Calculated properties

| crystal | method | work of separation (WoS) [J m-2] | closest atomic contact across the interface [Å] | interface dipole barrier [eV] |
|---|---|---|---|---|
| orthorhombic ZrO2 (110)/trigonal Ba3MgNb2O9 (11-20) junction | r2SCAN+rVV10 | 1.89 | 1.99 | -0.286 |